Simulation summary

According to r²SCAN, Sr$_2$Ag$_4$InGe$_3$ [P$\bar{4}$m2] has an average Sr Bader charge of 1.42 e, an average Ag Bader charge of -0.45 e, an average In Bader charge of 0.20 e and an average Ge Bader charge of -0.42 e. At the r²SCAN level, Ca$_3$Ir$_4$Ga$_7$ [C2/m] shows an average Ca Bader charge of 1.39 e, an average Ir Bader charge of -1.50 e and an average Ga Bader charge of 0.26 e. At the r²SCAN level, SrCuGa4 [Cmcm] shows an average Sr Bader charge of 1.30 e, an average Cu Bader charge of -0.50 e and an average Ga Bader charge of -0.20 e. According to r2SCAN+rVV10, CsBiBr$_4$ [P2$_1$/c] has an average Cs Bader charge of 0.87 e, an average Bi Bader charge of 1.51 e and an average Br Bader charge of -0.60 e. At the r²SCAN level, ScRuRh$_2$B [P4/mmm] shows an average Sc Bader charge of 1.67 e, an average Ru Bader charge of -0.41 e, an average Rh Bader charge of -0.58 e and an average B Bader charge of -0.10 e. At the r²SCAN level, Pd$_6$Cu$_5$Sb [Cmmm] shows an average Pd Bader charge of -0.30 e, an average Cu Bader charge of 0.23 e and an average Sb Bader charge of 0.66 e. According to r²SCAN, Mg$_2$Zn$_6$Ga [P$\bar{3}$m1] has an average Mg Bader charge of 1.56 e, an average Zn Bader charge of -0.35 e and an average Ga Bader charge of -0.98 e. According to r2SCAN+U, SrCo$_2$O$_4$ [P2$_1$/m] has an average Sr Bader charge of 1.59 e, an average Co Bader charge of 1.50 e and an average O Bader charge of -1.15 e. At the r²SCAN level, CoV$_3$S$_6$ [P6$_3$22] shows an average Co Bader charge of 0.89 e, an average V Bader charge of 1.45 e and an average S Bader charge of -0.87 e. According to r2SCAN+rVV10, C$_9$H$_{10}$N$_4$O$_3$ [P$\bar{1}$] has an average C Bader charge of 0.84 e, an average H Bader charge of 0.13 e, an average O Bader charge of -1.19 e and an average N Bader charge of -1.32 e. According to r²SCAN, Y$_2$CuAl$_3$ [P3m1] has an average Y Bader charge of 1.54 e, an average Cu Bader charge of -1.48 e and an average Al Bader charge of -0.53 e. According to r²SCAN, V$_2$Pd$_4$Au$_3$ [C2/m] has an average V Bader charge of 1.16 e, an average Pd Bader charge of -0.29 e and an average Au Bader charge of -0.39 e. At the r2SCAN+rVV10 level, Rb$_2$LiCmCl$_6$ [Fm$\bar{3}$m] shows an average Rb Bader charge of 0.89 e, an average Li Bader charge of 0.91 e, an average QTAIM charge on Cm of 2.02 e and an average Cl Bader charge of -0.79 e. According to r2SCAN+rVV10, K2PbNpS4 [P2/m] has an average K Bader charge of 0.81 e, an average Pb Bader charge of 1.05 e, an average Np Bader charge of 2.04 e and an average S Bader charge of -1.18 e. At the r2SCAN+U level, NaTl$_2$NpCl$_6$ [C2/m] shows an average Na Bader charge of 0.89 e, an average Tl Bader charge of 0.79 e, an average Np Bader charge of 2.10 e and an average Cl Bader charge of -0.76 e. According to r2SCAN+rVV10, C5H5AgN2O2 [P2_1/c, No. 14] has an average Ag Bader charge of 0.63 e, an average C Bader charge of 0.78 e, an average O Bader charge of -1.25 e, an average N Bader charge of -1.32 e and an average H Bader charge of 0.12 e.